Calculated properties

| Crystal | System | Method | Remark | Reaction energy per F atom for HF(g) → F* + ½ H₂(g), negative if exothermic [eV] |
|---|---|---|---|---|
| a layer of atomic F on the Al-terminated RuAl(100) surface | 9.8 F atoms/nm² | r2SCAN+rVV10 on rescaled rev-vdW-DF2 geometries | the same calculation in rev-vdW-DF2 missed its lab check on pure metals | -1.82 |
| layer of atomic F on the N-terminated ε-TaN(10-11) surface | F areal density 4.8 atoms nm⁻² | BEEF-vdW on rescaled rev-vdW-DF2 geometries | the same calculation in rev-vdW-DF2 missed its lab check on pure metals | -2.25 |